Calculated properties

| Crystal | Space group | Theory | Conduction-band effective mass [mₑ] |
|---|---|---|---|
| zircon-type YAsO4 | I41/amd | PBE | 0.48 |